Computed values

r²SCAN+rVV10 with independent particles and HSE06's gap, where absorption reaches 1 per μm gives As2 Rb2 Ti1 (Ibam) (gap: HSE06, wavelength: 589, thickness: 500) a photon energy at which the absorption coefficient reaches 1 μm⁻¹ of 0.99 eV.